Task: estimate the r2SCAN+rVV10 result for Au3IrOF4 [P-1].
Answer: energy of formation -0.94 eV/atom

Q: What does DFT-r2SCAN give for SrZnSb3 [Pbcm]?
A: The energy of formation is -0.40 eV/atom.

Q: What does r2SCAN+rVV10 give for NbSbO5 [P-1] (non-spin-polarized)?
A: The energy of formation is -2.24 eV/atom.

Q: What does DFT-PBEsol give for PrH3 [C2/m]?
A: The energy of formation is -0.59 eV/atom.

Task: estimate the r2SCAN+U+rVV10 result for O1-cobalt dioxide [P-3m1].
Answer: energy of formation -0.81 eV/atom

Q: What does DFT-HSE06 give for In5Al7O18 [Cm]?
A: The energy of formation is -2.47 eV/atom.

Q: What does r2SCAN+U+rVV10 give for Sn2Sb2O6(C2O4) [C2/m]?
A: The energy of formation is -1.48 eV/atom.

Q: What does DFT-r2SCAN give for Sr2Cu2IrO5 [Pnnm]?
A: The energy of formation is -1.65 eV/atom.

Q: What does DFT-PBEsol give for ScHf4CoPd14 [P4/m]?
A: The energy of formation is -0.85 eV/atom.

Q: What does r2SCAN+rVV10 give for Pb3Se4 [Pm-3m]?
A: The energy of formation is -0.30 eV/atom.

Task: estimate the r2SCAN+rVV10 result for La2MgSnTe6 [Pmm2].
Answer: energy of formation -1.22 eV/atom

Q: What does r2SCAN+rVV10 give for Sn2SiTe6 [P21/c]?
A: The energy of formation is -0.13 eV/atom.

Q: What does r2SCAN+U give for NiCoFeO2(BO3) [Pbam]?
A: The energy of formation is -1.80 eV/atom.

Task: estimate the r2SCAN+rVV10 result for Rh2Se3 [R-3c] (non-spin-polarized).
Answer: energy of formation -0.51 eV/atom

Q: What does r2SCAN+rVV10 give for BiAuSc2O6 [P1]?
A: The energy of formation is -2.33 eV/atom.

Q: What does r2SCAN+rVV10 give for Ni2GeTe5 [R-3m]?
A: The energy of formation is -0.19 eV/atom.

Task: estimate the DFT-r2SCAN result for LaYCo4B4 [P4/mmm].
Answer: energy of formation -0.48 eV/atom

Task: estimate the DFT-r2SCAN result for K2TlBi2F10 [Pmmm].
Answer: energy of formation -2.61 eV/atom

Q: What does DFT-r2SCAN give for BaAlO4 [P1]?
A: The energy of formation is -2.41 eV/atom.

Q: What does DFT-r2SCAN give for Rh2GeS5 [P-1]?
A: The energy of formation is -0.50 eV/atom.

Q: What does r2SCAN+rVV10 give for Al2HfSe5 [P21/m]?
A: The energy of formation is -1.14 eV/atom.

Task: estimate the DFT-r2SCAN result for W3Ni [P-1].
Answer: energy of formation 0.02 eV/atom

Q: What does DFT-r2SCAN give for V5Ni [Cmmm]?
A: The energy of formation is -0.07 eV/atom.

Task: estimate the DFT-r2SCAN result for Ta5N3 [P31m].
Answer: energy of formation -1.02 eV/atom

Q: What does r2SCAN+rVV10 give for NiGaTe2 [R-3m]?
A: The energy of formation is -0.30 eV/atom.

Task: estimate the r2SCAN+rVV10 result for Rh2ZrS5 [P-1].
Answer: energy of formation -0.97 eV/atom

Q: What does r2SCAN+rVV10 give for Li2HgTe2 [I-42d]?
A: The energy of formation is -0.67 eV/atom.

Task: estimate the DFT-r2SCAN result for Tl3PbNi4O14 [R-3m].
Answer: energy of formation -0.80 eV/atom

Task: estimate the DFT-r2SCAN result for SrW5Si3 [Pmma].
Answer: energy of formation -0.17 eV/atom

Q: What does r2SCAN+rVV10 give for Ta2S5 [Pm]?
A: The energy of formation is -1.06 eV/atom.

Q: What does DFT-r2SCAN give for Pt3Ga2As [Pnma]?
A: The energy of formation is -0.60 eV/atom.

Task: estimate the DFT-r2SCAN result for Sr2ZrSe4 [P-62m].
Answer: energy of formation -1.98 eV/atom